With RPBE//rev-vdW-DF2, we obtain for chd adsorbed on Rh(111) precovered with 1.9 (EtCp) per nm² (1.57 nm² cell, chd: 1,3-cyclohexadiene) (remark: the same calculation in rev-vdW-DF2 missed its lab check on clean surfaces) an adsorption energy (negative if bound) of -0.39 eV.
Calculations on CH3CH(CH3)OH adsorbed on Ru(0001) precovered with 1.9 (Cp) per nm² (1.59 nm² cell) with r²SCAN+rVV10//rev-vdW-DF2 (remark: the same calculation in rev-vdW-DF2 missed its lab check on clean surfaces) yield an adsorption energy (negative if bound) of -0.87 eV.
Calculations on CoCp(CO)2 adsorbed on hydroxylated monoclinic HfO2(001), with 7.6 bridging OH per nm² (coverage 0.95 per nm², intact) with HSE06-D3//r²SCAN+rVV10 (remark: not checked against measurements) yield an adsorption energy (negative if bound) of -0.87 eV.
Calculations on H2O2* on O-precovered Ir(111), 9.7 O nm⁻² (1.03 nm² cell) with r²SCAN+rVV10//rev-vdW-DF2 (remark: the same calculation in rev-vdW-DF2 missed its lab check on clean surfaces; the layer rearranges into a higher form than its reference, and a lower one may exist; the search may have missed a lower arrangement of the layer) yield an adsorption energy (negative if bound) of -0.60 eV and a change in adsorption energy from the clean surface (positive if weaker) of 0.24 eV.